First-principles data

orthorhombic Sr2PdO3 (001)/trigonal La2O3 (0001) junction / r2SCAN+rVV10 with HSE06 band edges / hole barrier from Sr2PdO3 into La2O3: 0.78 eV / electron barrier from La2O3 into Sr2PdO3: -2.47 eV
Ba0.5Sr0.5Sn0.5Ti0.5O3/KTaO3 heterostructure grown on KTaO3(001) / a dielectric-dependent hybrid + SOC / hole barrier from Ba0.5Sr0.5Sn0.5Ti0.5O3 into KTaO3: -0.012 eV / calculated band gap E_g of Ba0.5Sr0.5Sn0.5Ti0.5O3: 5.162 eV / calculated band gap E_g of KTaO3: 3.775 eV
BeCu deposited on 6H-SiC (000-1) / r2SCAN with HSE06 band edges (remark: this method failed its lab check) / Schottky barrier height for electrons: 1.76 eV / Schottky barrier height for holes: 1.14 eV
CaSi deposited on Si (001), with Sr segregation / r2SCAN / specific interface energy γ_i: 0.34 J/m2
In0.5Al0.5As/In0.875Al0.125As0.3125P0.6875 heterostructure grown on In0.375Al0.625As(001) / HSE06 + SOC / electron barrier from In0.5Al0.5As into In0.875Al0.125As0.3125P0.6875: -0.224 eV / hole barrier from In0.5Al0.5As into In0.875Al0.125As0.3125P0.6875: 0.057 eV / calculated band gap E_g of In0.5Al0.5As: 1.468 eV / calculated band gap E_g of In0.875Al0.125As0.3125P0.6875: 1.300 eV
orthorhombic AgCu2PS4 (110)/zircon-type ZrSiO4 (110) junction / r2SCAN+rVV10 with HSE06 band edges / hole barrier from AgCu2PS4 into ZrSiO4: 3.21 eV / electron barrier from ZrSiO4 into AgCu2PS4: -0.78 eV
P-3m1 MgBe2N2(10-11) on P21/c La2SiO5(10-1) / r2SCAN+rVV10 with HSE06 band edges / hole barrier from MgBe2N2 into La2SiO5: 2.36 eV / electron barrier from La2SiO5 into MgBe2N2: 1.54 eV
Nb6C5 deposited on 6H-SiC (0001) / r2SCAN / specific interface energy γ_i: 1.63 J/m2
rhombohedral SrCeN2 (10-14) covered by cubic TmMg (100) / r2SCAN+rVV10 / shortest nearest-neighbor distance across the interface: 2.19 angstrom / dipole potential step across the interface: 1.35 eV
β-Al0.5Ga1.5O3/β-AlGaO3 heterostructure grown on β-Al0.25Ga1.75O3(010) / a dielectric-dependent hybrid + SOC / electron barrier from β-Al0.5Ga1.5O3 into β-AlGaO3: 0.608 eV / calculated band gap E_g of β-Al0.5Ga1.5O3: 5.513 eV / calculated band gap E_g of β-AlGaO3: 6.194 eV
Cmcm ScGe(001) on P63/mmc AlTi4N3(0001) / r2SCAN+rVV10 / work of separation: 3.36 J/m2 / shortest nearest-neighbor distance across the interface: 2.59 angstrom / work function difference (ScGe minus AlTi4N3): -1.14 eV
P4/mmm FeNi(001) on I41/a CaWO4(001) / r2SCAN+rVV10 (remark: this method failed a lab check: work of separation) / work of separation: 1.33 J/m2
cubic CaS (100) covered by tetragonal Pd4S (001) / r2SCAN+rVV10 / shortest nearest-neighbor distance across the interface: 2.33 angstrom / dipole potential step across the interface: 1.27 eV
BaSnO3/La0.5Bi0.5Al0.25Sc0.75O3 heterostructure grown on NdScO3(001) / a dielectric-dependent hybrid + SOC / hole barrier from BaSnO3 into La0.5Bi0.5Al0.25Sc0.75O3: -1.207 eV / calculated band gap E_g of BaSnO3: 3.632 eV / calculated band gap E_g of La0.5Bi0.5Al0.25Sc0.75O3: 4.149 eV
tetragonal MoO2 (001) covered by ferroelectric orthorhombic ZrO2 (100) / r2SCAN+rVV10 (remark: this method missed its lab check) / film's out-of-plane static permittivity: 21.0
crystalline PtW/amorphous HfO2 stack / r2SCAN (remark: a learned potential made the glass) / vacuum work function of the separated metal slab: 5.010 eV / unrelaxed interfacial separation energy per unit area: 2.838 J/m2
Sn(100) on ThO2(110) (fluorite structure) / r2SCAN+rVV10 (remark: this method failed a lab check: a work of adhesion's change between two substrates) / work of separation: 0.87 J/m2 / effective work of adhesion min(W_sep, 2γ_metal): 0.87 J/m2 / wetting angle: 63 degrees
Si/Si0.375Ge0.625 on Si(110) / HSE06 + SOC / electron barrier from Si into Si0.375Ge0.625: 0.131 eV / hole barrier from Si into Si0.375Ge0.625: -0.678 eV / calculated band gap E_g of Si: 1.123 eV / calculated band gap E_g of Si0.375Ge0.625: 0.575 eV
MgCu2 deposited on AlGaN2 (0001) / r2SCAN / specific interface energy γ_i: 1.24 J/m2
rhombohedral GeSb2Te4 (0001) covered by hexagonal Nd (0001) / r2SCAN+rVV10 (remark: this method failed a lab check: work of separation) / work of separation: 1.93 J/m2
Au (001)/N-ended Ta2N (0001) (ε-Fe2N structure) stack / r2SCAN+rVV10 / work of separation: 1.52 J/m2 / effective work of adhesion min(W_sep, 2γ_metal): 1.52 J/m2 / wetting angle: 85 degrees / separation between the metal and substrate slabs: 1.85 angstrom
trigonal Pr2O3 (0001) covered by trigonal GaAsO4 (0001) / r2SCAN+rVV10 / work of separation: 1.75 J/m2 / shortest nearest-neighbor distance across the interface: 1.81 angstrom / dipole potential step across the interface: 1.46 eV
monoclinic As2Te3 (001)/tetragonal PdSe (100) junction / r2SCAN+rVV10 with HSE06 band edges / hole barrier from As2Te3 into PdSe: 0.41 eV / electron barrier from PdSe into As2Te3: 0.17 eV
monoclinic V2O5 (001) covered by monoclinic Y2GeO5 (10-1) / r2SCAN+rVV10 / work of separation: 0.35 J/m2 / shortest nearest-neighbor distance across the interface: 2.50 angstrom / dipole potential step across the interface: 0.00 eV